| Formula | Symmetry | Theory | n | Optical birefringence |
|---|---|---|---|---|
| monoclinic ZrGe2O6 | #5 | r2SCAN, of the electrons alone, at long wavelengths | 1.703 | 0.065 |
| rhombohedral NiP2 | #148 | r2SCAN, of the electrons alone, at long wavelengths | 4.973 | 0.722 |
| orthorhombic HfCuTlS3 | #63 | r2SCAN, of the electrons alone, at long wavelengths | 2.955 | 0.381 |
| KLi5Sb2 | R-3m | r2SCAN, of the electrons alone, at long wavelengths | 2.705 | 0.055 |